First-principles data

We ran PBE+D3 on O_N in BN (space group No. 216) (1 in 27) (remark: doubtful: it includes the strain energy of another functional's geometry) and found that its energy of substitution is 2.16 eV.
We ran r2SCAN on Li_Zn in ordered MgZnSi0.5Ge0.5S4 (space group No. 12) (1 in 4) and found that its energy of substitution is 0.15 eV.
When As substituting for Se (site 1 of 2) in γ-InSe (space group R3m) (1 in 14) is calculated with PBE+D3(BJ), the energy of substitution is 1.49 eV.
When Al substituting for Si in Si3Ge5 (space group P-43m) (1 in 12) is calculated with PBE, the energy of substitution is 0.20 eV.
We ran r2SCAN+D3(BJ) on As substituting for S (site 2 of 4) in W3MoS4Te4 (space group Pm) (1 in 8) and found that its energy of substitution is 1.51 eV.
We ran PBEsol on N substituting for C in V2AlC MAX phase (space group P63/mmc) (1 in 8) and found that its energy of substitution is -1.43 eV.
When Sb_Se (next to 3 Mo) in NbMoS2Se2 (space group No. 156) (1 in 8) is calculated with rev-vdW-DF2 (remark: doubtful: it includes the strain energy of another functional's geometry), the energy of substitution is 1.92 eV.
We ran PBE on a vanadium atom occupying a Mo lattice site in double perovskite Sr2ZnMoO6 (space group No. 87) (1 in 4) (remark: doubtful: it includes the strain energy of another functional's geometry) and found that its energy of substitution is 1.02 eV.
When Br_S in Hf2ZrS2Se4 (space group No. 8) (1 in 6) is calculated with r2SCAN+rVV10 (remark: doubtful), the energy of substitution is 0.23 eV.
When Cu substituting for Ru in RuCoAl2 (space group Fm-3m) (1 in 8) is calculated with PBE (remark: doubtful), the energy of substitution is 0.58 eV.
We ran LDA on Pb substituting for Sb in Cu2Sb (space group P4/nmm) (1 in 8) (remark: doubtful: it includes the strain energy of another functional's geometry) and found that its energy of substitution is 0.35 eV.
We ran PET-MAD-S 1.6+D3(BJ) (machine-learned potential) on Sb_Te (site 3 of 3) in ordered MoS0.75Se0.5Te0.75 (space group No. 8) (1 in 6) and found that its energy of substitution is 0.60 eV.
When Zn_Na in ordered Na0.5Li0.5NbO3 (space group No. 146) (1 in 4) is calculated with PBE, the energy of substitution is 2.69 eV.
When O_N (site 3 of 5) in Ga6N5P (space group No. 8) (1 in 10) is calculated with AM05 (remark: doubtful: it includes the strain energy of another functional's geometry), the energy of substitution is -0.93 eV.
When As_Si in Si-I (1 in 32) is calculated with optB86b-vdW (remark: doubtful: it includes the strain energy of another functional's geometry), the energy of substitution is 0.54 eV.
When In substituting for Ti in Ti (space group Fm-3m) (1 in 27) is calculated with PBE, the energy of substitution is -0.76 eV.